Relaxed structures from a DFT study of Al(Me-amd)(CH3)2 adsorbed on Al/Cu-terminated θ-CuAl2(101)

They can include metastable forms and reference structures, such as a clean host or a free molecule. Learned potentials proposed many of the starting structures, and made any amorphous part.

A slab (Al49C6Cu24H15N2), relaxed in rev-vdW-DF2 with the first 30 atoms held:
96
Lattice="12.0884 0 0 -3.0221 11.6434 0 0 0 25" pbc="T T F"
Al 3.979 2.763 6
Al 10.023 2.763 6
Al 0.957 6.644 6
Al 7.001 6.644 6
Al -2.065 10.525 6
Al 3.979 10.525 6
Cu 0 1.254 6.348
Cu 6.044 1.254 6.348
Cu 3.022 5.135 6.348
Cu 9.066 5.135 6.348
Cu 0 9.016 6.348
Cu 6.044 9.016 6.348
Al 0.957 3.626 6.696
Al 7.001 3.626 6.696
Al 3.979 7.507 6.696
Al 10.023 7.507 6.696
Al 0.957 11.388 6.696
Al 7.001 11.388 6.696
Al 2.065 1.235 7.896
Al 8.11 1.235 7.896
Al -0.957 5.116 7.896
Al 5.088 5.116 7.896
Al 2.065 8.997 7.896
Al 8.11 8.997 7.896
Cu 3.022 3.607 8.244
Cu 9.066 3.607 8.244
Cu 0 7.488 8.244
Cu 6.044 7.488 8.244
Cu 3.022 11.369 8.244
Cu 9.066 11.369 8.244
Al 5.045 2.078 8.583
Al 11.113 2.073 8.596
Al 2.057 5.975 8.583
Al 8.092 5.964 8.591
Al -0.981 9.841 8.578
Al 5.068 9.839 8.592
Al 0.936 3.608 9.72
Al 7.004 3.561 9.742
Al 10.033 7.46 9.739
Al 0.978 11.306 9.709
Al 3.998 7.445 9.768
Al 7.013 11.321 9.762
Cu 9.049 2.043 10.147
Cu -0.018 5.933 10.126
Cu 6.03 5.92 10.14
Cu 9.05 9.801 10.145
Cu 2.973 2.069 10.21
Cu 3.012 9.787 10.152
Al 7.053 0.448 10.496
Al 0.953 0.5 10.54
Al 3.977 4.384 10.511
Al 10.012 4.397 10.478
Al 0.972 8.243 10.503
Al 7.007 8.249 10.506
Al 5.095 1.978 11.522
Al 11.1 2.035 11.627
Al -1.006 9.719 11.641
Al 1.995 5.86 11.67
Al 8.052 5.877 11.66
Al 5.043 9.743 11.665
Cu 3.082 0.345 11.934
Cu 9.111 0.429 12.039
Cu -0.033 4.349 12.013
Cu 6.072 4.296 12.019
Cu 3.048 8.156 12.041
Cu 9.085 8.178 12.038
Al 7.695 2.495 12.331
Al 1.727 2.728 12.339
Al -1.36 6.402 12.32
Al 7.7 10.256 12.336
Al 4.688 6.375 12.351
Al 1.667 10.218 12.356
H 4.097 3.092 14.044
N 2.183 2.228 14.134
Al -0.318 3.974 14.509
H 4.133 1.392 14.562
C 3.562 2.333 14.636
H 9.122 3.775 14.555
C 1.265 1.613 14.922
N 0.015 2.05 14.88
H 2.079 4.989 15.003
C 9.91 4.279 15.139
H 9.677 5.358 15.114
H 11.12 0.188 15.232
H 10.074 1.619 15.182
H -1.866 11.183 15.396
C 11.052 1.25 15.514
C 1.081 5.007 15.468
H 0.775 6.066 15.531
H 3.563 2.679 15.682
H 2.729 0.265 15.776
C 1.651 0.446 15.785
H 9.8 3.952 16.19
H 1.189 4.638 16.505
H 11.093 1.326 16.614
H 1.311 0.58 16.823

A slab (Al49C6Cu24H15N2), relaxed in rev-vdW-DF2 with the first 30 atoms held:
96
Lattice="12.0884 0 0 -3.0221 11.6434 0 0 0 25" pbc="T T F"
Al 3.979 2.763 6
Al 10.023 2.763 6
Al 0.957 6.644 6
Al 7.001 6.644 6
Al -2.065 10.525 6
Al 3.979 10.525 6
Cu 0 1.254 6.348
Cu 6.044 1.254 6.348
Cu 3.022 5.135 6.348
Cu 9.066 5.135 6.348
Cu 0 9.016 6.348
Cu 6.044 9.016 6.348
Al 0.957 3.626 6.696
Al 7.001 3.626 6.696
Al 3.979 7.507 6.696
Al 10.023 7.507 6.696
Al 0.957 11.388 6.696
Al 7.001 11.388 6.696
Al 2.065 1.235 7.896
Al 8.11 1.235 7.896
Al -0.957 5.116 7.896
Al 5.088 5.116 7.896
Al 2.065 8.997 7.896
Al 8.11 8.997 7.896
Cu 3.022 3.607 8.244
Cu 9.066 3.607 8.244
Cu 0 7.488 8.244
Cu 6.044 7.488 8.244
Cu 3.022 11.369 8.244
Cu 9.066 11.369 8.244
Al 5.066 2.082 8.582
Al 11.119 2.092 8.577
Al 2.047 5.961 8.589
Al 8.081 5.954 8.575
Al -1.011 9.838 8.597
Al 5.078 9.844 8.6
Al 0.972 3.568 9.74
Al 7.012 3.562 9.746
Al 10.041 7.429 9.707
Al 0.954 11.318 9.746
Al 6.999 11.369 9.745
Al 3.989 7.439 9.764
Cu 3.016 2.031 10.136
Cu 9.051 2.045 10.129
Cu -0.015 5.913 10.14
Cu 2.989 9.8 10.139
Cu 6.023 5.911 10.153
Cu 8.998 9.837 10.235
Al 0.955 0.503 10.514
Al 7.03 0.497 10.493
Al 10.057 4.343 10.497
Al 3.985 4.355 10.497
Al 0.964 8.236 10.505
Al 7.012 8.221 10.501
Al 5.048 1.98 11.648
Al 8.084 5.819 11.604
Al -0.983 9.761 11.599
Al 4.99 9.769 11.609
Al 11.08 1.984 11.657
Al 2.002 5.855 11.653
Cu 9.157 8.105 11.938
Cu 3.052 0.419 12.029
Cu 0.031 4.283 12.025
Cu 6.066 4.288 12.037
Cu 3.031 8.17 12.032
Cu 9.112 0.466 12.053
Al 1.688 2.527 12.298
Al 7.706 2.504 12.331
Al 4.622 6.329 12.336
Al 1.663 10.268 12.344
Al -1.341 6.334 12.353
Al 7.533 10.192 12.376
H 6.543 7.873 13.929
N 7.868 9.481 14.134
Al 9.952 0.756 14.47
H 10.918 3.259 14.576
H 8.094 7.398 14.647
C 7.338 8.2 14.615
N 8.68 11.509 14.81
C 8.705 10.185 14.925
H 1.686 0.307 15.046
H 5.26 10.418 15.02
H 0.58 1.695 15.14
C 10.198 2.624 15.116
H 9.223 3.141 15.074
C 0.701 0.64 15.413
C 5.55 11.377 15.475
H 7.656 0.343 15.557
H 6.887 8.319 15.613
H -1.404 9.743 15.586
H 9.536 8.414 15.852
C -2.441 9.502 15.872
H 10.504 2.603 16.179
H 0.692 0.573 16.515
H 5.902 11.173 16.504
H 9.507 9.862 16.903

A slab (Al49C6Cu24H15N2), relaxed in rev-vdW-DF2 with the first 30 atoms held:
96
Lattice="12.0884 0 0 -3.0221 11.6434 0 0 0 25" pbc="T T F"
Al 3.979 2.763 6
Al 10.023 2.763 6
Al 0.957 6.644 6
Al 7.001 6.644 6
Al -2.065 10.525 6
Al 3.979 10.525 6
Cu 0 1.254 6.348
Cu 6.044 1.254 6.348
Cu 3.022 5.135 6.348
Cu 9.066 5.135 6.348
Cu 0 9.016 6.348
Cu 6.044 9.016 6.348
Al 0.957 3.626 6.696
Al 7.001 3.626 6.696
Al 3.979 7.507 6.696
Al 10.023 7.507 6.696
Al 0.957 11.388 6.696
Al 7.001 11.388 6.696
Al 2.065 1.235 7.896
Al 8.11 1.235 7.896
Al -0.957 5.116 7.896
Al 5.088 5.116 7.896
Al 2.065 8.997 7.896
Al 8.11 8.997 7.896
Cu 3.022 3.607 8.244
Cu 9.066 3.607 8.244
Cu 0 7.488 8.244
Cu 6.044 7.488 8.244
Cu 3.022 11.369 8.244
Cu 9.066 11.369 8.244
Al 5.072 2.068 8.603
Al 11.09 2.069 8.6
Al 2.042 5.967 8.581
Al 8.113 5.977 8.6
Al 5.053 9.833 8.575
Al -0.981 9.855 8.586
Al 0.93 3.586 9.715
Al 6.99 3.586 9.699
Al 10.048 7.475 9.744
Al 7.019 11.305 9.691
Al 3.986 7.445 9.753
Al 0.955 11.323 9.764
Cu 2.986 2.036 10.115
Cu -0.021 5.924 10.132
Cu 6.029 5.932 10.126
Cu 2.988 9.793 10.143
Cu 9.079 2.047 10.238
Cu 9.052 9.813 10.159
Al 6.979 0.504 10.521
Al 3.99 4.394 10.481
Al 10.04 4.361 10.503
Al 7.035 8.227 10.48
Al 0.934 8.261 10.517
Al 0.825 0.572 10.62
Al 5.076 2.053 11.635
Al 2.019 5.873 11.642
Al 5.012 9.654 11.629
Al -1.011 9.799 11.635
Al 8.042 5.851 11.684
Cu 9.057 0.266 11.897
Cu 3.035 0.474 12.027
Al 11.009 2.057 12.004
Cu 6.042 4.332 11.995
Cu 3.004 8.17 12.037
Cu 9.103 8.154 12.027
Cu 0.008 4.355 12.054
Al 1.827 2.733 12.229
Al 7.978 2.9 12.297
Al -1.347 6.385 12.314
Al 7.666 10.172 12.329
Al 1.64 10.29 12.339
Al 4.695 6.414 12.354
N 10.647 2.04 14.144
N 8.309 2.262 14.129
H 0.616 1.587 14.262
Al -0.931 4.12 14.363
H 11.653 0.18 14.509
H 6.348 2.92 14.457
H 8.622 5.003 14.619
C -0.324 1.256 14.727
C 9.406 1.757 14.674
H 6.592 1.208 14.869
C 7.055 2.208 14.906
C 9.544 4.921 15.214
H 1.492 3.6 15.321
H 9.807 5.942 15.54
C 0.601 4.169 15.625
H 0.913 5.224 15.717
H 6.854 11.593 15.71
H -0.23 1.411 15.811
C 9.33 0.886 15.896
H 7.221 2.507 15.95
H 9.3 4.348 16.129
H 8.303 0.631 16.163
H 0.304 3.833 16.635
H 9.81 1.377 16.758

A slab (Al49C6Cu24H15N2), relaxed in rev-vdW-DF2 with the first 30 atoms held:
96
Lattice="12.0884 0 0 -3.0221 11.6434 0 0 0 25" pbc="T T F"
Al 3.979 2.763 6
Al 10.023 2.763 6
Al 0.957 6.644 6
Al 7.001 6.644 6
Al -2.065 10.525 6
Al 3.979 10.525 6
Cu 0 1.254 6.348
Cu 6.044 1.254 6.348
Cu 3.022 5.135 6.348
Cu 9.066 5.135 6.348
Cu 0 9.016 6.348
Cu 6.044 9.016 6.348
Al 0.957 3.626 6.696
Al 7.001 3.626 6.696
Al 3.979 7.507 6.696
Al 10.023 7.507 6.696
Al 0.957 11.388 6.696
Al 7.001 11.388 6.696
Al 2.065 1.235 7.896
Al 8.11 1.235 7.896
Al -0.957 5.116 7.896
Al 5.088 5.116 7.896
Al 2.065 8.997 7.896
Al 8.11 8.997 7.896
Cu 3.022 3.607 8.244
Cu 9.066 3.607 8.244
Cu 0 7.488 8.244
Cu 6.044 7.488 8.244
Cu 3.022 11.369 8.244
Cu 9.066 11.369 8.244
Al 5.079 2.095 8.583
Al 11.114 2.082 8.591
Al 2.041 5.96 8.578
Al 8.091 5.957 8.592
Al -0.975 9.835 8.597
Al 5.045 9.84 8.584
Al 0.967 3.579 9.739
Al 4 7.425 9.709
Al 7.004 11.324 9.742
Al 0.936 11.37 9.72
Al 7.02 3.563 9.768
Al 10.035 7.44 9.762
Cu 9.052 2.039 10.14
Cu 3.004 2.052 10.126
Cu -0.017 5.92 10.145
Cu 9.049 9.806 10.147
Cu 6.034 5.906 10.152
Cu 2.972 9.832 10.211
Al 0.946 0.516 10.477
Al 6.999 0.503 10.511
Al 3.994 4.362 10.502
Al 10.029 4.368 10.506
Al 7.052 8.21 10.496
Al 0.952 8.262 10.54
Al 5.094 9.74 11.524
Al 2.016 5.838 11.641
Al -0.99 9.797 11.628
Al 5.018 1.979 11.67
Al 11.074 1.996 11.66
Al 8.065 5.862 11.665
Cu 3.082 8.107 11.934
Cu 9.093 0.415 12.02
Cu 2.989 0.469 12.012
Cu 0.018 4.297 12.038
Cu 6.07 4.275 12.041
Cu 9.111 8.191 12.039
Al 1.662 2.521 12.32
Al -1.367 6.374 12.336
Al 7.696 10.258 12.331
Al 1.723 10.487 12.34
Al 7.71 2.493 12.351
Al 4.689 6.337 12.355
N 2.17 9.985 14.137
H 4.09 10.835 14.052
Al 2.704 0.108 14.51
H 4.113 9.135 14.571
C 3.548 10.08 14.643
H -2.97 11.582 14.559
C 1.245 9.377 14.923
N -0.001 9.825 14.881
H 5.109 1.104 15.004
C 0.847 0.431 15.144
H 0.627 1.512 15.125
H -1.003 7.973 15.229
H -2.034 9.415 15.184
H 1.113 7.305 15.396
C 4.111 1.132 15.468
H 3.814 2.193 15.528
C -1.06 9.035 15.514
H 3.549 10.426 15.688
H 2.696 8.011 15.771
C 1.62 8.205 15.784
H 0.735 0.1 16.193
H 4.215 0.764 16.506
H -1.017 9.108 16.614
H 1.284 8.342 16.823

A slab (Al49C6Cu24H15N2), relaxed in rev-vdW-DF2 with the first 30 atoms held:
96
Lattice="12.0884 0 0 -3.0221 11.6434 0 0 0 25" pbc="T T F"
Al 3.979 2.763 6
Al 10.023 2.763 6
Al 0.957 6.644 6
Al 7.001 6.644 6
Al -2.065 10.525 6
Al 3.979 10.525 6
Cu 0 1.254 6.348
Cu 6.044 1.254 6.348
Cu 3.022 5.135 6.348
Cu 9.066 5.135 6.348
Cu 0 9.016 6.348
Cu 6.044 9.016 6.348
Al 0.957 3.626 6.696
Al 7.001 3.626 6.696
Al 3.979 7.507 6.696
Al 10.023 7.507 6.696
Al 0.957 11.388 6.696
Al 7.001 11.388 6.696
Al 2.065 1.235 7.896
Al 8.11 1.235 7.896
Al -0.957 5.116 7.896
Al 5.088 5.116 7.896
Al 2.065 8.997 7.896
Al 8.11 8.997 7.896
Cu 3.022 3.607 8.244
Cu 9.066 3.607 8.244
Cu 0 7.488 8.244
Cu 6.044 7.488 8.244
Cu 3.022 11.369 8.244
Cu 9.066 11.369 8.244
Al 5.091 2.094 8.584
Al 11.111 2.08 8.581
Al 2.048 5.969 8.581
Al 8.087 5.963 8.58
Al -1.004 9.838 8.593
Al 5.067 9.841 8.579
Al 0.958 3.576 9.725
Al 10.039 7.435 9.724
Al 0.96 11.322 9.714
Al 7.033 3.568 9.762
Al 3.997 7.444 9.751
Al 6.991 11.341 9.765
Cu 3.033 2.046 10.12
Cu 9.066 2.039 10.146
Cu -0.013 5.916 10.148
Cu 6.034 5.918 10.149
Cu 2.999 9.809 10.142
Cu 9.02 9.85 10.242
Al 0.99 0.528 10.487
Al 7.029 0.506 10.479
Al 4.003 4.361 10.489
Al 10.03 4.367 10.509
Al 0.991 8.226 10.494
Al 7.006 8.272 10.55
Al 5.075 9.806 11.545
Al 8.072 5.871 11.63
Al -0.954 9.755 11.588
Al 5.066 1.991 11.651
Al 11.106 1.998 11.651
Al 2.014 5.852 11.652
Cu 3.079 0.439 11.983
Cu 9.132 0.431 12.038
Cu 0.009 4.298 12.033
Cu 6.091 4.289 12.039
Cu 3.064 8.179 12.013
Cu 9.138 8.154 11.965
Al 1.758 2.632 12.259
Al 4.635 6.321 12.322
Al 1.672 10.281 12.306
Al 7.72 2.469 12.35
Al -1.355 6.37 12.355
Al 8.074 10.593 12.592
H 5.823 8.29 14.003
H 1.756 0.517 14.064
N 7.257 9.778 14.348
N 9.154 10.92 14.277
Al 5.892 11.403 14.419
H 7.391 7.663 14.566
H 3.853 9.703 14.63
C 6.661 8.479 14.688
C -1.792 11.609 14.854
C 8.396 10.158 15.024
H 3.405 11.368 15.035
C 4.212 10.619 15.122
H 10.648 1.582 15.218
H -1.074 10.899 15.296
H 0.911 0.688 15.624
C 9.747 1.099 15.627
H 6.255 8.464 15.712
H 9.009 1.903 15.8
H 4.332 10.399 16.199
H 9.431 8.903 16.401
C 8.708 9.737 16.421
H 9.997 0.682 16.619
H 7.809 9.399 16.948
H 9.169 10.561 16.981
